Calculated properties

* HfRhPtAl [I-4m2]: DFT (r2SCAN) formation energy -1.08 eV/atom